Calculated properties

crystal  system  method  remark  E_IS − E(site⁰) − E(HCl, gas) [eV]  apparent activation energy relative to the separated neutral site and gas-phase HCl [eV]  energy of the reaction-path end point relative to the neutral site and HCl at infinite separation [eV]
oxygen vacancy close to the Si(001)–SiO2 interface in structural model 2  1.4 Å into the Si from interface 1, total charge 0, reaction: Si-Si + HCl → Si-Cl + H-Si  RPBE  one path at one site in one model; may include a change elsewhere in the stack; not checked against measurements  0.53  2.03  0.73